formula & space group & system & theory & result \\
\hline
Nb$_{x}$Ta$_{1-x}$C (x = 0.233) & Fm$\bar{3}$m & random substitutional alloy & r²SCAN & average nearest-neighbor distance d(Nb–C) 2.25 Å; average nearest-neighbor distance d(Ta–C) 2.23 Å \\
Zr$_{x}$Hf$_{1-x}$Ge$_{2}$ (x = 0.5) & Cmcm & random substitutional alloy & r²SCAN & average nearest-neighbor distance d(Zr–Ge) 2.89 Å; average nearest-neighbor distance d(Hf–Ge) 2.88 Å \\
Y0.75Gd1.25O3 & Ia-3 & random alloy & r²SCAN & average nearest-neighbor distance d(Y–O) 2.29 Å; average nearest-neighbor distance d(Gd–O) 2.32 Å \\
Bi1.5Tb0.5S3 & Pnma & random alloy & r2SCAN+rVV10 & average nearest-neighbor distance d(Bi–S) 2.92 Å; average nearest-neighbor distance d(Tb–S) 2.84 Å \\
Ag$_{x}$Cu$_{1-x}$InSe$_{2}$ (x = 0.25) & I$\bar{4}$2d & random substitutional alloy & r2SCAN+rVV10 & average nearest-neighbor distance d(Ag–Se) 2.61 Å; average nearest-neighbor distance d(Cu–Se) 2.41 Å \\
(Lu$_{x}$Bi$_{1-x}$)$_{2}$Sn$_{2}$O$_{7}$ (x = 0.9) & Fd$\bar{3}$m & random substitutional alloy & r²SCAN & average nearest-neighbor distance d(Lu–O) 2.40 Å; average nearest-neighbor distance d(Bi–O) 2.50 Å \\
ScSb$_{1-x}$As$_{x}$ (x = 0.767) & Fm$\bar{3}$m & random substitutional alloy & r2SCAN+rVV10 & average nearest-neighbor distance d(Sc–Sb) 2.86 Å; average nearest-neighbor distance d(Sc–As) 2.75 Å \\
YV$_{x}$Cr$_{1-x}$O$_{3}$ (x = 0.25) & Pnma & random substitutional alloy & r2SCAN+U & average nearest-neighbor distance d(V–O) 2.01 Å; average nearest-neighbor distance d(Cr–O) 1.99 Å \\
NbN$_{1-x}$S$_{x}$ (x = 0.267) & P$\bar{6}$m2 & random substitutional alloy & r²SCAN & average nearest-neighbor distance d(Nb–N) 2.28 Å; average nearest-neighbor distance d(Nb–S) 2.41 Å \\
Ag$_{x}$Cu$_{1-x}$InSe$_{2}$ (x = 0.75) & I$\bar{4}$2d & random substitutional alloy & r2SCAN+rVV10 & average nearest-neighbor distance d(Ag–Se) 2.63 Å; average nearest-neighbor distance d(Cu–Se) 2.42 Å \\
GaAs$_{1-x}$N$_{x}$ (x = 0.036) & F$\bar{4}$3m & random substitutional alloy & r²SCAN & average nearest-neighbor distance d(Ga–As) 2.45 Å; average nearest-neighbor distance d(Ga–N) 2.06 Å \\
Y$_{x}$Sc$_{1-x}$VO$_{4}$ (x = 0.35) & I4$_{1}$/a & random substitutional alloy & r²SCAN & average nearest-neighbor distance d(Y–O) 2.34 Å; average nearest-neighbor distance d(Sc–O) 2.25 Å \\